Computed values

When a surface N atom (bonded to H and Si, and to Sb of the adsorbate; accepting an H bond from N, donating an H bond to N; level with the adsorbate-free surface's top heavy atom) beside the adsorbed product of the step N-H* + Sb(NMe2)3 → N-Sb(NMe2)2* + HNMe2 on (0001)-oriented β-Si3N4 with surface concentrations of 6.0 × 10¹⁴ NH2/cm² and 6.0 × 10¹⁴ NH/cm² (areal coverage of 0.67 per square nanometer) is calculated with r²SCAN+rVV10 (remark: the product may have lower forms), the d(N–H) is 1.02 Å, the d(N–Si) is 1.73 Å, the length of the N-Sb bond to the adsorbed species is 2.02 Å, the hydrogen-bond distance to the H of the donor N–H group is 2.31 Å and the hydrogen-bond distance from the donated H to the N acceptor is 2.11 Å.